Crystal  Symmetry  Method  Longitudinal wave velocity of the polycrystalline aggregate [km s⁻¹]  v_t (polycrystal) [km s⁻¹]  Debye characteristic temperature from elastic data [K]
antiperovskite OPbSr3  Pm-3m, #221  vdW-DF-cx  4.090  2.571  280.9